Crystal & Symmetry & Method & Result \\
\hline
KBeAs & No. 187 & r²SCAN & formation energy per atom -0.53 eV/atom \\
RbAgHgTe2 & No. 119 & HSEsol & calculated VBM–CBM gap 0.87 eV \\